Simulation summary

According to r2SCAN meta-GGA, an O atom (bonded to 2 Ga and 2 Zn at 1.87 to 2.27 Å) in amorphous InGaZnO_x (In/Ga/Zn molar ratio 5/1/3) (defect-free quenched configuration #2) (remark: such values missed their lab check; a learned potential made the glass) has a ¹⁷O quadrupole coupling constant (C_Q) of 3.23 MHz and an EFG tensor asymmetry of 0.81. According to HSE06 on r2SCAN geometries, an O atom (bonded to 1 In and 2 Ga at 1.82 to 2.35 Å) in amorphous InGaZnO₄ with a low mass density of 4.75 g cm⁻³ (defect-free quenched configuration #8) (remark: such values missed their lab check; a learned potential made the glass) has a ¹⁷O quadrupole coupling constant (C_Q) of 4.96 MHz. According to r2SCAN meta-GGA, an O atom (bonded to 2 Ga and 1 Zn at 1.85 to 2.06 Å) in amorphous InGaZnO_x (In/Ga/Zn molar ratio 1/1/4) (defect-free quenched configuration #2) (remark: such values missed their lab check; a learned potential made the glass) has a ¹⁷O quadrupole coupling constant (C_Q) of -3.62 MHz and an EFG tensor asymmetry of 0.34. At the LAK on r2SCAN geometries level, an O atom (bonded to 1 In, 1 Ga and 1 Zn at 1.84 to 2.16 Å) in amorphous InGaZnO_x (In/Ga/Zn molar ratio 1/3/2) (defect-free quenched configuration #3) (remark: such values missed their lab check; a learned potential made the glass) shows a ¹⁷O quadrupole coupling constant (C_Q) of 4.51 MHz. According to r2SCAN meta-GGA, an O atom (bonded to 1 In and 3 Zn at 1.93 to 2.16 Å) in amorphous InGaZnO_x (In/Ga/Zn molar ratio 4/1/1) (defect-free quenched configuration #1) (remark: such values missed their lab check; a learned potential made the glass) has a ¹⁷O quadrupole coupling constant (C_Q) of 2.84 MHz and an EFG tensor asymmetry of 0.46. At the LAK on r2SCAN geometries level, an O atom (bonded to 3 In and 1 Zn; 2.43 Å from the defect) at an O vacancy holding two H (charge +2; as one H on metal and a hydroxyl; the missing O was bonded to 4 In; nearest metals In at 2.0 Å, In at 2.1 Å, In at 2.4 Å, In at 2.6 Å and In at 3.5 Å) in In-Zn-O in the amorphous phase (In:Zn at. ratio 1:1) (remark: such values missed their lab check; a learned potential made the glass) shows a ¹⁷O quadrupole coupling constant (C_Q) of 1.60 MHz. According to r2SCAN with semicore states, an O atom (bonded to 4 In at 2.10 to 2.43 Å) in In-Ga-O in the amorphous phase (In:Ga at. ratio 3:1) (defect-free quenched configuration #1) (remark: such values missed their lab check; a learned potential made the glass; the sign means little, as η is near 1) has a ¹⁷O quadrupole coupling constant (C_Q) of 3.01 MHz. At the r2SCAN meta-GGA level, an O atom (bonded to 2 Ga; 3.03 Å from the defect) at an O vacancy holding two H (charge +2; as one H on metal and a hydroxyl; the missing O was bonded to 4 Ga; nearest metals Ga at 1.8 Å, Ga at 2.1 Å, Ga at 2.2 Å, Ga at 2.4 Å and Ga at 3.3 Å) in Ga₂O₃ in the amorphous state (remark: such values missed their lab check; a learned potential made the glass) shows a ¹⁷O quadrupole coupling constant (C_Q) of -5.52 MHz and an EFG tensor asymmetry of 0.71. According to HSE06 on r2SCAN geometries, an O atom (bonded to 3 In; 2.67 Å from the defect) at interstitial H (charge -1; as H on metal; nearest metals In at 1.8 Å, In at 2.0 Å, Ga at 3.2 Å, In at 3.3 Å and Zn at 3.5 Å) in amorphous InGaZnO_x (In/Ga/Zn molar ratio 10/1/1) (remark: such values missed their lab check; a learned potential made the glass; usually not the lowest form at this charge) has a ¹⁷O quadrupole coupling constant (C_Q) of 4.81 MHz. At the LAK on r2SCAN geometries level, an O atom (bonded to 2 Ga and 1 Zn at 1.87 to 2.10 Å) in amorphous InGaZnO_x (In/Ga/Zn molar ratio 2/2/1) (defect-free quenched configuration #2) (remark: such values missed their lab check; a learned potential made the glass) shows a ¹⁷O quadrupole coupling constant (C_Q) of 4.67 MHz. According to LAK on r2SCAN geometries, an O atom (bonded to 2 Ga and 1 Zn; to 1 In and 2 Ga without the defect; 2.82 Å from the defect) at an O vacancy (charge 0; the missing O was bonded to 1 In and 2 Ga; nearest metals Ga at 1.2 Å, In at 1.9 Å, Ga at 2.1 Å, Ga at 3.3 Å and Zn at 3.4 Å) in amorphous InGaZnO_x (In/Ga/Zn molar ratio 2/1/2) (remark: such values missed their lab check; a learned potential made the glass; it may ionize in a larger cell) has a ¹⁷O quadrupole coupling constant (C_Q) of 2.93 MHz. According to HSE06 on r2SCAN geometries, an O atom (bonded to 2 In and 1 Ga; 3.20 Å from the defect) (the higher in coupling of 2 such) at an O vacancy (charge 0; the missing O was bonded to 2 In and 1 Ga; nearest metals In at 1.6 Å, In at 1.8 Å, Ga at 2.2 Å, Ga at 3.6 Å and Ga at 3.7 Å) in In-Ga-O in the amorphous phase (In:Ga at. ratio 1:1) (remark: such values missed their lab check; a learned potential made the glass) has a ¹⁷O quadrupole coupling constant (C_Q) of 6.46 MHz.